Simulation summary

crystal; symmetry; case; theory; result
SnW3S4Se4; Pm; neutral Sn antisite on the W site (next to 1 S and 5 Se), 24 atoms/cell; r2SCAN+rVV10; "mean radial displacement of the defect's first coordination shell (positive outward) 0.112 Å; max. displacement of host atoms 0.162 Å"
CsBiO2; C2/c; neutral Bi vacancy, 32-atom cell; HSE06; "mean radial displacement of the defect's first coordination shell (positive outward) 1.199 Å; max. displacement of host atoms 2.670 Å"
V3NbTa2N6; P-6; neutral vacant N site, 36 atoms/cell; r²SCAN; "mean radial displacement of the defect's first coordination shell (positive outward) -0.003 Å; max. displacement of host atoms 0.066 Å"
PdPtRhNb; I-4m2; neutral Rh antisite on the Nb site, 32 atoms/cell; r²SCAN; "mean radial displacement of the defect's first coordination shell (positive outward) -0.001 Å; max. displacement of host atoms 0.015 Å"
Al2Pd9Nb; P4/mmm; neutral vacant Nb site, 48 atoms/cell; r²SCAN; mean radial displacement of the defect's first coordination shell (positive outward) 0.013 Å
Ti10Ga3As3; P-62m; neutral Ti vacancy (next to 3 As, 3 Ga and 2 Ti), 48-atom cell; r²SCAN; "mean radial displacement of the defect's first coordination shell (positive outward) -0.062 Å; max. displacement of host atoms 0.144 Å"
Na2Ga2SSe3; C2; neutral Ga vacancy, 48-atom cell; GGA-PBEsol; "mean radial displacement of the defect's first coordination shell (positive outward) -0.257 Å; max. displacement of host atoms 1.687 Å"
YCu11Zn; P-1; neutral Cu vacancy (next to 8 Cu and 2 Zn), 26-atom cell; r²SCAN; "mean radial displacement of the defect's first coordination shell (positive outward) -0.045 Å; max. displacement of host atoms 0.154 Å"